Task: estimate the HSE06 result for a (10-10) film of Hf₆Sn₂Ge (~13 Å thick, indexed on the ordered crystal's axes).
Answer: work function 3.99 eV

Task: estimate the HSE06 result for tetragonal Zr₂Ti₂VN₅(1 1 0) in I4mm, tetragonal (8.7 Å thin film).
Answer: work function 2.31 eV

Task: estimate the r2SCAN result for a (110) film of WRu3Al2 (about 8 Å thick ({110} on the underlying cubic axes), with Ga for the outermost Al).
Answer: work function 4.83 eV

Q: What does PBEsol give for orthorhombic Y₂InN(0 0 1) in Cmcm, orthorhombic (4.8 Å thin film)?
A: The work function is 2.99 eV.

Task: estimate the r2SCAN result for tetragonal Sc₅As₄Se(1 1 0) in I4/m, tetragonal (18.1 Å thin film).
Answer: work function 3.76 eV

Q: What does HSEsol give for tetragonal Au₈Al(1 0 1) in I4/mmm, tetragonal (14.4 Å thin film)?
A: The work function is 4.98 eV.

Q: What does r²SCAN+SOC give for tetragonal Ru₂CuAl₃(1 0 0) in P4/nmm, tetragonal (4.2 Å thin film)?
A: The work function is 4.55 eV.

Task: estimate the LDA result for a sheet of orthorhombic FeCoPI in Pmm2, orthorhombic (1L) (remark: doubtful).
Answer: work function 3.26 eV